First-principles data

At the r2SCAN+U level, the (011) surface of Y16Mo15O44(AsO4) [P-1] (remark: may be polar) shows a surface energy per unit area of 1.7 J/m2.
According to HSE06+MBD-FI (on r2SCAN+D4's structures), HfTe5 [Cmcm] (scheme: MBD-FI, parts: layers) has an interlayer binding energy (HSE06+MBD-FI) of 14.37 meV Å⁻².
According to r2SCAN, the (001) surface of CGa₂₄O₄₈Si₅ [P2/m] (remark: may be polar) has a surface energy per unit area of 1.3 J/m2.
According to r2SCAN+rVV10, LaSn₅ [P4/mmm] has a shear modulus μ of 20 GPa and an elastic modulus of 53 GPa.